Simulation summary

Sc2OsZn (Fm-3m) by r²SCAN+rVV10 => calculated density 8.43 g cm⁻³, E_coh 5.14 eV atom⁻¹, total density of states (TDOS) at E_F 0.45 per eV per atom
rhombohedral Ti2CBr2 (R-3m) by r²SCAN+rVV10 => calculated density 5.16 g cm⁻³, signed distance to the hull of all other phases (positive above) -52 meV/atom, E_coh 5.38 eV atom⁻¹, total density of states (TDOS) at E_F 0.24 per eV per atom
B11 ZrAg (P4/nmm) by PBE => calculated density 8.15 g cm⁻³, signed distance to the hull of all other phases (positive above) -39 meV/atom, E_coh 4.50 eV atom⁻¹, total density of states (TDOS) at E_F 0.59 per eV per atom
tetragonal NbCoGa5 (P4/mmm) by r2SCAN => calculated density 7.83 g cm⁻³, signed distance to the hull of all other phases (positive above) 76 meV/atom, E_coh 3.83 eV atom⁻¹, total density of states (TDOS) at E_F 0.42 per eV per atom
braunite (Mn7SiO12) by r²SCAN+U => calculated density 4.78 g cm⁻³, signed distance to the hull of all other phases (positive above) -27 meV/atom; vs lab value: density 4.8 g/cm³ (braunite)
trigonal RhPtSb2 (P-3m1) by BEEF-vdW => calculated density 10.78 g cm⁻³, total density of states (TDOS) at E_F 0.52 per eV per atom
Ni3ZnC (Pm-3m) by r²SCAN+rVV10 => calculated density 8.17 g cm⁻³, E_coh 4.87 eV atom⁻¹, total density of states (TDOS) at E_F 0.89 per eV per atom
Cs4AuH3 (Im-3m) by r²SCAN+rVV10 => calculated density 4.91 g cm⁻³, signed distance to the hull of all other phases (positive above) 53 meV/atom, E_coh 1.99 eV atom⁻¹